According to HSE06 on r²SCAN geometries, a Ga atom (bonded to 4 O; 3.10 Å from the defect) at an O vacancy (charge +2; the missing O was bonded to 1 In, 1 Ga and 1 Zn; nearest metals In at 1.7 Å, Zn at 2.1 Å, Zn at 3.0 Å, Ga at 3.1 Å and Ga at 3.4 Å) in amorphous InGaZnO4 (remark: such values missed their lab check; a learned potential made the glass; includes a lasting rearrangement of the glass) has a ⁷¹Ga quadrupole coupling constant (C_Q) of 29.3 MHz.